Crystal; Space group; Functional; Bulk modulus [GPa]
orthorhombic CoYGe; Pnma, #62; r²SCAN+rVV10; 97
Lu2Be2SiO7; P-421m; r²SCAN+rVV10; 182
tetragonal Ag3RhMg4; P4/mmm, #123; r²SCAN+rVV10; 84
GaRuO4; Cmmm; DFT (r2SCAN); 198